First-principles data

With r2SCAN+rVV10, we obtain for a top Y atom (originally bonded to 5 O) carrying 3 CH3COO (the surface has 3 H on its O atoms) on clean Y2O3(111) surface of the bixbyite phase (1.94 nm² slab cell) (remark: a state may be metastable) a Bader charge of the Y atom of 2.22 e, a total Bader charge of the ligands of -2.49 e, an outward displacement of the Y atom of -0.01 Å, a length of the Y atom's shortest bond to the surface of 2.12 Å and a number of the Y atom's remaining bonds to the surface of 3.